{"compound": "HfSiC2", "space_group": "R3m", "system": "neutral V(Si) center, 28-atom cell", "method": "RPBE", "total magnetization of the cell [Bohr magnetons]": 2, "largest local magnetic moment (spin contribution) [Bohr magnetons]": 0.343}
{"compound": "GeCrTe3", "space_group": "R-3", "system": "nanosheet, 1 layer", "method": "PBE+D3(BJ)", "remark": "doubtful: the gap is so narrow that the bands may be inverted", "electron effective mass m* [m0]": 0.68}
{"compound": "Sn8CuAu", "space_group": "C222", "method": "PET-OMat-S (machine-learned potential)", "bulk modulus K [GPa]": 47}
{"compound": "rock-salt lithium fluoride", "system": "Na(Li) center, 1 in 16", "method": "MACE-MPA-0 (machine-learned potential)", "ΔE_sub [eV]": 0.86}
{"compound": "rhombohedral germanium monotelluride (11-20) surface", "system": "10.4 Å film", "expt.": "GeTe (R3m): electron affinity = 4.2 eV (2e+20 carriers per cm³, from Al-Al2O3-GeTe junction, tunnelling)", "method": "HSE06@PBE", "E_vac − E_CBM [eV]": 4.05}
{"compound": "CrV3O8", "space_group": "Cmmm", "system": "Ta(V) center (site 2 of 2), 1 in 6", "method": "vdW-DF-cx", "remark": "doubtful: it includes the strain energy of another functional's geometry", "ΔE_sub [eV]": -1.58}
{"compound": "rock-salt ScN", "space_group": "Fm-3m", "expt.": "formation enthalpy = -284.5 kJ/mol (single crystal, 298 K)", "method": "DFT-PBE", "heat of formation [eV per atom]": -1.93}
{"compound": "Al7Co", "space_group": "P-6m2", "method": "DFT-PBEsol", "lattice parameter a [Å]": 2.814, "unit cell dimension c [Å]": 17.62}